According to DFT-r2SCAN, Pd3Bi2Se (C2/c) has a L* (CIELAB colour) of 84, a CIELAB a* (+ red, − green) of 0.00, a b* (CIELAB color) of 2 and a chroma C* of 2.